Relaxed structures from a DFT study of interstitial Mg at the perfect screw dislocation in BN (F-43m)

They can include metastable forms and reference structures, such as a clean host or a free molecule. Learned potentials proposed many of the starting structures, and made any amorphous part.

The defect in the dipole's cell (B288MgN288, charge +1, net moment 1 μB), relaxed in r2SCAN:
577
Lattice="13.5706 -12.5353 1.2763 13.1723 12.5353 -1.2763 0 0 10.2107" pbc="T T T"
N 7.91 5.957 -0.525
B 16.784 4.478 -0.361
N 16.787 6.031 -0.372
B 9.396 6.474 -0.407
B 18.267 6.558 -0.448
N 9.401 8.03 -0.352
N 10.884 3.879 -0.335
N 15.316 3.937 -0.3
B 12.356 4.419 -0.302
N 12.353 5.982 -0.309
B 13.823 6.524 -0.297
N 13.818 8.087 -0.258
B 10.869 8.571 -0.267
B 15.285 8.626 -0.263
B 15.318 2.379 -0.241
N 10.862 10.137 -0.166
N 15.265 10.192 -0.179
B 12.312 10.683 -0.115
B 9.5 0.189 -0.007
B 2.74 0.289 0.041
B 25.096 0.235 0.056
N 8.147 -0.392 0.224
N 2.708 1.855 0.181
B 7.045 0.383 0.254
B 4.161 2.399 0.265
N 4.164 3.953 0.353
B 8.079 -1.863 0.463
N 7.133 1.855 0.528
B 22.047 2.342 0.462
N 22.021 3.896 0.497
B 5.646 4.468 0.483
B 20.001 -3.988 0.703
N 20.516 1.875 0.716
B 7.164 6.487 0.703
B 6.576 -3.9 0.757
N 6.572 -2.34 0.808
B 8.656 2.315 0.813
N 8.652 3.873 0.8
B 19.012 4.479 0.782
N 19.017 6.024 0.773
N 5.09 -4.421 0.858
N 20.088 -2.514 0.949
N 17.534 3.953 0.889
B 10.138 4.396 0.897
N 10.137 5.956 0.899
B 16.04 6.549 0.936
N 16.071 1.86 1.041
B 17.521 2.409 0.952
N 13.103 3.907 0.993
B 14.569 4.451 0.978
N 14.568 6.011 0.968
B 11.611 6.494 0.96
N 11.608 8.057 1.005
N 16.035 8.11 0.971
B 13.073 8.6 1.04
B 21.539 -1.963 1.122
B 3.549 -1.804 1.096
N 19.043 -0.197 1.109
B 20.442 0.459 1.101
N 11.656 1.797 1.065
B 13.112 2.343 1.056
N 13.057 10.167 1.127
B 14.511 10.71 1.148
N 21.504 -0.394 1.177
N 14.653 -0.251 1.228
B 11.705 0.225 1.236
B 16.083 0.302 1.159
N 10.282 -0.322 1.318
N 25.844 -0.282 1.289
N 3.494 -0.232 1.269
B 22.897 0.202 1.338
B 0.546 0.262 1.321
B 4.919 0.324 1.347
N 13.24 -2.367 1.422
N 17.637 -2.318 1.427
B 14.684 -1.82 1.36
B 18.995 -1.781 1.365
N 11.864 -10.729 1.49
B 13.326 -10.188 1.485
B 13.262 -3.933 1.52
B 10.289 -1.88 1.5
N 4.907 1.878 1.539
N 13.307 -8.623 1.556
B 14.777 -8.086 1.561
N 14.77 -6.522 1.581
B 11.805 -6.03 1.619
B 16.244 -5.99 1.607
N 11.797 -4.472 1.583
N 16.234 -4.421 1.568
B 17.71 -3.911 1.609
N 22.801 1.781 1.608
B 10.338 -8.116 1.679
N 10.326 -6.561 1.696
N 8.833 -2.423 1.681
B 6.369 2.403 1.729
N 19.227 -6.519 1.793
B 8.828 -3.952 1.756
N 6.396 3.935 1.811
B 7.334 -6 1.932
N 7.332 -4.448 1.944
B 21.265 4.443 1.856
N 20.749 -4.518 2.037
N 19.761 3.95 2.01
B 7.901 4.412 2.001
N 7.909 5.957 2.028
B 19.734 2.43 2.073
B 9.396 6.474 2.148
B 18.266 6.558 2.104
B 22.235 -4.002 2.193
B 4.337 -3.895 2.2
N 9.426 1.769 2.231
N 18.269 1.886 2.211
N 10.884 3.878 2.217
B 12.356 4.418 2.25
B 16.783 4.477 2.191
N 12.354 5.982 2.243
N 16.786 6.03 2.179
N 9.401 8.026 2.202
N 22.259 -2.447 2.328
N 4.316 -2.326 2.286
B 5.782 -1.793 2.253
B 10.895 2.31 2.279
B 15.316 2.378 2.313
N 15.315 3.936 2.251
B 13.824 6.524 2.256
N 13.819 8.087 2.294
B 10.868 8.57 2.287
B 15.286 8.626 2.289
B 23.697 -1.885 2.418
B 18.24 0.352 2.369
N 13.865 1.83 2.359
N 10.861 10.136 2.388
N 15.266 10.192 2.373
B 12.31 10.683 2.439
N 12.461 -0.287 2.543
N 5.692 -0.207 2.546
N 16.83 -0.216 2.459
B 9.5 0.188 2.545
B 13.894 0.263 2.481
B 16.846 -1.788 2.628
N 1.297 -0.257 2.554
N 23.652 -0.315 2.561
B 25.089 0.233 2.611
B 2.739 0.289 2.594
N 14.075 -10.705 2.723
N 15.427 -2.336 2.674
B 12.484 -1.854 2.681
N 2.708 1.855 2.734
B 11.107 -10.21 2.834
B 15.532 -10.163 2.755
N 15.521 -8.599 2.831
N 14.01 -4.447 2.813
B 15.473 -3.911 2.797
N 11.038 -2.4 2.775
N 8.147 -0.392 2.777
B 7.045 0.383 2.806
B 4.161 2.399 2.817
N 11.082 -8.645 2.903
B 12.56 -8.109 2.861
B 16.992 -8.063 2.889
N 12.549 -6.548 2.877
N 16.99 -6.502 2.915
B 14.022 -6.011 2.851
B 11.048 -3.955 2.869
N 4.164 3.954 2.906
B 9.578 -6.032 3.016
B 18.477 -5.985 3.007
N 9.575 -4.487 2.989
N 18.476 -4.417 2.986
B 8.078 -1.863 3.015
B 22.032 2.335 3.021
N 22.016 3.893 3.05
B 5.647 4.47 3.035
N 8.088 -6.542 3.14
N 7.133 1.855 3.081
B 7.159 6.503 3.249
B 6.576 -3.9 3.309
B 19.993 -3.947 3.25
N 20.503 1.86 3.257
B 19.009 4.486 3.337
N 19.015 6.029 3.328
N 5.09 -4.421 3.41
N 20.059 -2.443 3.428
N 6.571 -2.34 3.36
B 8.656 2.315 3.366
N 8.652 3.873 3.352
N 17.529 3.96 3.443
B 10.139 4.396 3.449
B 20.415 0.382 3.522
B 17.514 2.416 3.508
N 13.102 3.907 3.545
B 14.568 4.451 3.53
N 10.138 5.955 3.45
N 14.568 6.011 3.52
B 11.612 6.494 3.512
B 16.039 6.551 3.488
N 16.035 8.111 3.523
B 21.468 -1.891 3.596
B 3.55 -1.803 3.648
N 19.011 -0.178 3.636
N 11.655 1.797 3.617
N 16.063 1.865 3.595
B 13.11 2.343 3.608
N 11.61 8.057 3.556
B 13.075 8.6 3.592
N 21.503 -0.388 3.724
B 16.07 0.303 3.717
N 13.06 10.167 3.678
B 14.512 10.71 3.7
B 18.975 -1.699 3.763
N 14.641 -0.251 3.782
N 25.841 -0.283 3.842
N 3.494 -0.232 3.821
B 11.703 0.225 3.788
B 14.666 -1.822 3.916
N 10.281 -0.322 3.87
B 22.869 0.201 3.901
B 0.544 0.261 3.873
B 4.919 0.324 3.899
N 11.86 -10.731 4.044
B 13.324 -10.189 4.038
N 13.228 -2.369 3.974
N 17.625 -2.3 3.959
N 13.305 -8.624 4.109
B 14.776 -8.086 4.114
N 14.768 -6.522 4.133
N 11.793 -4.474 4.136
N 16.23 -4.418 4.12
B 13.256 -3.935 4.073
B 10.287 -1.881 4.052
N 4.907 1.879 4.092
B 10.334 -8.119 4.232
N 10.324 -6.563 4.248
B 11.802 -6.032 4.172
B 16.243 -5.988 4.16
B 17.708 -3.893 4.158
N 8.832 -2.423 4.233
N 22.794 1.785 4.165
N 19.225 -6.515 4.344
B 8.828 -3.952 4.309
B 6.37 2.404 4.281
N 6.397 3.937 4.362
B 21.262 4.443 4.408
B 7.333 -5.998 4.486
N 7.332 -4.447 4.496
N 20.739 -4.494 4.577
B 19.734 2.418 4.611
N 19.762 3.948 4.557
B 7.901 4.416 4.551
N 7.908 5.964 4.575
B 22.222 -3.977 4.733
B 16.781 4.483 4.743
N 16.785 6.034 4.732
B 9.395 6.477 4.694
B 18.265 6.562 4.657
N 9.402 8.029 4.744
B 4.337 -3.894 4.753
N 22.229 -2.431 4.849
N 4.317 -2.325 4.839
B 5.782 -1.793 4.806
N 9.426 1.77 4.784
N 18.264 1.895 4.759
B 10.894 2.31 4.832
N 10.884 3.879 4.77
N 15.313 3.94 4.804
B 12.356 4.419 4.803
N 12.354 5.982 4.796
B 13.824 6.524 4.809
N 13.819 8.087 4.847
B 10.869 8.571 4.834
B 15.285 8.627 4.842
B 18.243 0.352 4.899
N 13.862 1.831 4.912
B 15.313 2.382 4.865
N 10.866 10.137 4.93
N 15.266 10.192 4.926
B 23.674 -1.882 4.96
N 16.819 -0.211 5.006
B 13.889 0.264 5.034
B 12.313 10.683 4.985
N 1.298 -0.256 5.106
N 12.457 -0.286 5.096
N 23.646 -0.312 5.116
N 5.692 -0.207 5.098
B 9.5 0.189 5.098
B 2.74 0.289 5.146
N 15.412 -2.335 5.218
B 12.478 -1.854 5.234
B 16.844 -1.789 5.168
B 25.085 0.232 5.163
N 14.074 -10.706 5.276
B 15.532 -10.163 5.307
B 15.464 -3.908 5.346
N 11.035 -2.4 5.328
N 8.147 -0.391 5.33
N 2.708 1.856 5.286
B 11.1 -10.211 5.387
N 15.52 -8.599 5.384
B 12.558 -8.11 5.413
B 16.992 -8.062 5.442
N 12.547 -6.549 5.43
B 14.02 -6.012 5.404
N 14.005 -4.448 5.365
B 11.045 -3.956 5.423
B 7.045 0.383 5.358
B 4.162 2.4 5.37
N 11.08 -8.645 5.456
N 16.989 -6.501 5.467
N 9.574 -4.487 5.542
N 18.47 -4.412 5.53
N 4.165 3.955 5.458
B 9.577 -6.033 5.568
B 18.475 -5.978 5.557
B 8.079 -1.862 5.568
N 7.133 1.856 5.633
B 22.03 2.336 5.567
N 22.015 3.897 5.602
B 5.647 4.472 5.587
N 8.087 -6.541 5.693
B 19.984 -3.919 5.791
N 20.501 1.868 5.801
B 7.162 6.502 5.797
B 6.576 -3.898 5.862
N 6.572 -2.339 5.913
B 8.656 2.316 5.918
N 8.652 3.875 5.903
B 19.01 4.489 5.885
N 19.016 6.031 5.879
N 5.089 -4.418 5.964
N 20.049 -2.442 5.97
B 20.399 0.386 6.038
B 17.515 2.424 6.05
N 17.529 3.966 5.994
B 10.138 4.398 6.001
N 10.137 5.958 6.002
B 16.039 6.551 6.042
B 21.44 -1.9 6.108
N 16.062 1.869 6.146
N 13.102 3.908 6.099
B 14.568 4.453 6.083
N 14.568 6.012 6.074
B 11.611 6.495 6.064
N 11.609 8.058 6.108
N 16.035 8.111 6.076
B 13.073 8.601 6.145
B 3.55 -1.803 6.201
N 18.996 -0.159 6.159
N 11.655 1.797 6.171
B 13.11 2.344 6.161
N 13.058 10.167 6.231
N 21.49 -0.383 6.269
N 14.638 -0.249 6.334
B 11.703 0.225 6.342
B 16.069 0.307 6.259
B 14.511 10.711 6.253
B 18.961 -1.697 6.436
N 10.281 -0.321 6.424
N 25.846 -0.282 6.391
N 3.494 -0.232 6.374
B 22.869 0.2 6.446
B 0.547 0.262 6.424
N 13.225 -2.369 6.527
N 17.569 -2.311 6.472
B 14.66 -1.821 6.463
B 4.919 0.324 6.452
N 11.859 -10.731 6.596
B 13.323 -10.189 6.59
B 13.254 -3.934 6.626
B 10.288 -1.88 6.606
N 4.907 1.879 6.644
N 13.305 -8.625 6.661
B 14.776 -8.086 6.666
N 14.767 -6.523 6.686
B 11.802 -6.032 6.725
B 16.241 -5.988 6.711
N 11.793 -4.474 6.689
N 16.223 -4.422 6.671
B 17.691 -3.887 6.688
N 22.795 1.789 6.715
B 10.334 -8.118 6.784
N 10.324 -6.562 6.801
N 8.833 -2.422 6.787
B 6.37 2.404 6.833
N 19.227 -6.514 6.894
B 8.828 -3.951 6.862
N 6.397 3.937 6.915
B 7.334 -5.996 7.038
N 7.332 -4.445 7.049
B 21.267 4.448 6.957
N 20.752 -4.502 7.129
B 19.743 2.436 7.139
N 19.765 3.956 7.106
B 7.901 4.415 7.103
N 7.91 5.96 7.129
B 9.395 6.477 7.249
B 18.267 6.56 7.211
B 22.233 -3.992 7.271
B 4.337 -3.893 7.306
N 9.427 1.77 7.336
N 18.267 1.912 7.305
N 10.884 3.88 7.323
B 16.783 4.482 7.296
N 12.353 5.983 7.349
N 16.786 6.033 7.287
N 9.401 8.032 7.301
N 22.267 -2.445 7.368
N 4.317 -2.325 7.392
B 5.782 -1.793 7.359
B 18.243 0.384 7.402
B 10.894 2.311 7.385
B 15.316 2.382 7.416
N 15.315 3.94 7.358
B 12.355 4.42 7.356
B 13.823 6.525 7.362
N 13.818 8.087 7.4
B 10.868 8.572 7.389
B 15.285 8.627 7.395
B 23.702 -1.884 7.496
N 13.865 1.832 7.466
N 10.861 10.138 7.487
N 15.265 10.192 7.479
B 12.312 10.684 7.541
N 16.824 -0.205 7.551
B 13.893 0.265 7.587
B 16.817 -1.791 7.693
N 1.298 -0.256 7.658
N 12.46 -0.286 7.651
N 23.666 -0.309 7.659
N 5.692 -0.207 7.651
B 9.5 0.189 7.651
B 25.096 0.235 7.709
B 2.74 0.289 7.699
N 14.076 -10.705 7.827
N 15.404 -2.334 7.771
B 12.482 -1.852 7.788
N 2.708 1.856 7.838
B 11.103 -10.21 7.937
B 15.533 -10.163 7.86
N 15.521 -8.598 7.936
N 14.006 -4.447 7.918
B 15.466 -3.908 7.898
N 11.038 -2.4 7.883
N 8.147 -0.391 7.883
B 7.045 0.383 7.911
B 4.162 2.4 7.922
N 11.082 -8.643 8.007
B 12.559 -8.109 7.965
B 16.993 -8.061 7.994
N 12.549 -6.547 7.983
N 16.992 -6.499 8.018
B 14.021 -6.011 7.956
B 11.048 -3.954 7.976
N 4.165 3.954 8.01
B 9.579 -6.03 8.121
B 18.48 -5.979 8.107
N 9.576 -4.485 8.095
N 18.486 -4.411 8.083
B 8.079 -1.862 8.122
B 22.051 2.349 8.108
B 5.647 4.469 8.14
N 8.089 -6.538 8.245
N 7.133 1.856 8.185
N 22.023 3.903 8.153
N 20.527 1.883 8.327
B 20.014 -3.955 8.352
B 6.576 -3.899 8.415
B 18.93 -1.719 8.402
B 20.478 0.425 8.422
B 19.014 4.482 8.439
N 19.018 6.027 8.433
B 7.165 6.49 8.355
N 5.09 -4.419 8.517
N 6.572 -2.339 8.466
B 8.656 2.315 8.471
N 8.652 3.874 8.457
N 20.125 -2.474 8.552
B 21.556 -1.949 8.575
B 17.522 2.418 8.6
N 17.533 3.96 8.55
B 10.138 4.397 8.554
B 14.569 4.452 8.636
N 10.137 5.957 8.556
N 14.568 6.012 8.626
B 11.611 6.495 8.617
B 16.04 6.55 8.595
N 16.034 8.111 8.629
N 19.046 -0.152 8.651
N 11.656 1.798 8.724
N 16.071 1.866 8.7
B 13.112 2.344 8.714
N 13.102 3.908 8.652
N 11.608 8.058 8.662
B 13.073 8.601 8.698
B 3.549 -1.803 8.754
N 21.55 -0.375 8.767
B 16.08 0.308 8.805
N 13.058 10.167 8.785
B 14.511 10.71 8.806
N 25.845 -0.282 8.945
N 3.494 -0.232 8.926
N 14.65 -0.249 8.89
B 11.705 0.226 8.895
N 17.632 -2.298 8.998
B 14.674 -1.819 9.02
N 10.282 -0.321 8.977
B 22.908 0.21 8.991
B 0.546 0.262 8.978
B 4.919 0.324 9.005
N 11.863 -10.728 9.147
B 13.326 -10.187 9.142
N 13.235 -2.367 9.085
N 13.307 -8.622 9.214
B 14.778 -8.085 9.219
N 14.77 -6.52 9.238
N 11.796 -4.472 9.242
N 16.236 -4.416 9.222
B 13.26 -3.932 9.18
B 17.712 -3.882 9.238
B 10.289 -1.88 9.159
N 4.907 1.878 9.197
B 10.339 -8.113 9.336
B 11.805 -6.03 9.277
B 16.246 -5.986 9.263
N 8.834 -2.423 9.34
N 22.803 1.79 9.264
N 10.327 -6.559 9.354
N 19.228 -6.517 9.448
B 8.829 -3.951 9.415
B 6.369 2.403 9.386
N 6.397 3.935 9.468
B 21.269 4.442 9.51
B 7.335 -5.998 9.591
N 7.333 -4.446 9.602
N 20.752 -4.514 9.691
B 19.75 2.407 9.711
N 19.769 3.937 9.661
B 7.902 4.412 9.658
B 22.231 -3.992 9.839
B 4.337 -3.894 9.859
N 4.316 -2.326 9.945
B 5.782 -1.793 9.912
Mg 20.247 -1.12 9.932
N 9.426 1.77 9.889
N 18.284 1.88 9.861
B 10.895 2.311 9.938
N 22.249 -2.431 9.96
B 18.255 0.357 9.975
N 13.867 1.831 10.018
B 23.694 -1.882 10.066
N 16.855 -0.216 10.107
B 13.896 0.264 10.14
B 16.89 -1.777 10.238
N 1.297 -0.256 10.212
N 12.463 -0.286 10.203
N 23.658 -0.31 10.219
N 5.692 -0.207 10.204
N 15.452 -2.331 10.326
B 12.486 -1.853 10.341
N 14.076 -10.705 10.38
B 15.533 -10.163 10.412
N 11.039 -2.4 10.435
B 11.108 -10.206 10.49
N 15.521 -8.599 10.489
B 12.562 -8.107 10.518
B 16.992 -8.063 10.546
N 12.552 -6.545 10.535
B 14.025 -6.009 10.509
N 14.015 -4.443 10.47
B 11.049 -3.954 10.529
B 15.482 -3.906 10.451
N 11.085 -8.641 10.56
N 16.991 -6.502 10.572
N 9.576 -4.486 10.648
N 18.482 -4.418 10.645
B 9.58 -6.032 10.674
B 18.477 -5.985 10.662
N 8.088 -6.542 10.798
